Simulation summary

a-Ga-Zn-O (Ga:Zn = 1:2) containing an H_i defect, mean over sites, Fermi level at the conduction band minimum, against ½H2
functional: HSE06 (relaxed in HSE06)
remark: a learned potential made the glass; not checked against measurements
formation energy of the defect in the +1 charge state: -0.31 eV
energy of formation at charge -1, taking only the hydride form for charge -1: 0.53 eV

intermediate structure of antiparallel bilayer ZrSe2 halfway between its AbC-AcB and AbC-BaC states, sites lettered from the bottom, anions in capitals, in an applied vertical field D/ε0, positive upward, atoms held fixed
functional: DFT (LDA)
remark: not checked against measurements; rough where the gap nearly closes
ΔE vs. AbC AcB stacking at D/ε0 = 2 V/nm: 13.43 meV per unit cell

a-In2O3, In atom (neighbours O at 2.09, 2.12, 2.20 and 2.20 Å; H at 1.73 Å; nearest metal In at 3.07 Å; 1.73 Å from the defect) at interstitial H (charge -1; as H on metal; nearest metals In at 1.7 Å, In at 2.0 Å, In at 3.0 Å, In at 3.1 Å and In at 3.1 Å)
functional: LAK on r2SCAN geometries
remark: such values missed their lab check, which had only other elements; a learned potential made the glass; usually not the lowest form at this charge; includes a lasting rearrangement of the glass
¹¹⁵In NMR quadrupolar coupling parameter C_Q: -192 MHz
asymmetry parameter η of the electric field gradient tensor: 0.06

pristine Ru(0001), reaction [C4H9S]* + HfCl4 → Cl* + [C4H9S]HfCl3 at a full inhibitor layer of butanethiol (bound by BuSH → C4H9S* + ½ H2; 5.7 per nm²), 1.57 nm² cell
functional: optB88-vdW//r2SCAN+rVV10
remark: not checked against measurements; from a constrained structure, not a true saddle; the top may be a constrained point on the way into the layer
transition-state energy referenced to the reactants at infinite separation: 1.90 eV

amorphous indium gallium zinc oxide with an atomic ratio of In:Ga:Zn = 1:2:1, O atom (bonded to 1 In and 2 Ga; 3.08 Å from the defect) at interstitial H (charge -1; as H on metal; nearest metals Zn at 1.7 Å, Ga at 1.9 Å, Ga at 2.5 Å, Ga at 2.8 Å and Zn at 3.1 Å)
functional: DFT (r2SCAN)
remark: not checked against measurements; a learned potential made the glass; usually not the lowest form at this charge; includes a lasting rearrangement of the glass; without the cell's charged background, about 0.2 eV higher per unit of positive charge; with the core hole its sign may differ
initial-state O 1s core-level binding energy shift relative to the O average in the defect-free film: 0.14 eV
O 1s binding energy shift in the initial-state approximation, relative to the same atom without the defect: 0.18 eV

LaPd3S4 (Pm-3n), r2SCAN structure
functional: hybrid DFT (HSE06)
resistivity–mean free path product, constant-λ approximation: 29.6 ×10⁻¹⁶ Ω m²

amorphous InGaZnO4, O atom (bonded to 3 In and 1 Zn; 3.75 Å from the defect) at interstitial H (charge +1; as a hydroxyl; nearest metals In at 2.5 Å, Ga at 2.6 Å, Ga at 2.7 Å, Zn at 2.7 Å and In at 3.0 Å)
functional: DFT (r2SCAN)
remark: such values missed their lab check; a learned potential made the glass
¹⁷O quadrupole coupling C_Q (eQV_zz/h): 2.11 MHz
asymmetry parameter η of the electric field gradient tensor: 0.32

O vacancy with added 2 F near the interface of Al2O3 on GaN(0001), 0.8 Å into the amorphous Al2O3 from interface 1, the Ga face, (0001), of GaN against Al2O3
functional: HISS
remark: one site in one model; a lower structure may be missing; not checked against measurements
binding energy (positive if bound) relative to 2 free F atoms (Fermi level at the VBM of GaN): 5.84 eV
binding energy (positive if bound) relative to 2 free F atoms (Fermi level at mid-gap of GaN): 9.90 eV

Si0.5Ge0.5(100) (2×1) reconstruction with one H on each atom of the dimers, etch step (*Ge)2(*SiH)GeH + H2O(g) + H2O(g) → (*Ge)2(*SiH)Ge(OH) + H2(g) + H2O(g) (H2O replacing H, with a second H2O as the proton's relay), 1.22 nm² cell
functional: ωB97M-V//r2SCAN+rVV10
remark: not checked against measurements; one random arrangement of the alloy
E_coads of both molecules before reaction (negative if bound): -0.67 eV
energy of reaction between the separated reactants and the separated products: 0.10 eV
ΔE_rxn (separated reactants → adsorbed products, before desorption): -0.51 eV
desorption energy of the two gaseous products together: 0.61 eV

bilayer-stepped 4H-SiC(0001), otherwise H-saturated, reaction SiH3Cl(g) → SiH3* + Cl* (dissociative adsorption; SiH3 goes to the C atom and Cl to the Si atom) at an atom of a step's edge and a top atom bonded to it (bare C and bare Si), 2.62 nm² cell
functional: HSE06-D3(BJ)//r2SCAN+rVV10
remark: not checked against measurements
energy of adsorption before reaction, with negative values for bound states: -0.90 eV
E(product) − E(separated reactants): -3.08 eV

TaC (Fm-3m), Cl migration by the interstitial mechanism, at rest Cl takes a site of C and pushes that atom out
functional: r2SCAN+rVV10 on rescaled r2SCAN geometries
remark: not checked against measurements; the small cell strains the interstitial, raising its energy; the small cell strains the saddle, raising its energy; a lower path may have been missed
3D migration energy barrier Em without zero-point correction: 3.62 eV
migration energy Em for three-dimensional diffusion including r2SCAN ZPE: 3.63 eV

Ca replacing Ga at the 180° (10-10) DW in wurtzite-phase GaN, the zigzag inversion boundary IDB*, charge -1, one defect per 99 Å² of wall, wall moving held flat
functional: r2SCAN+rVV10
remark: not checked against measurements; uncorrected for its images' field, which can attract the wall
energy barrier for the domain wall to step through the defect in the easier direction: 3.375 eV
Ea for the wall step through the defect, harder direction: 3.771 eV
overall barrier to wall passage through the defect, lower-barrier direction: 3.738 eV
overall migration barrier of the domain wall past the defect in the harder direction: 3.771 eV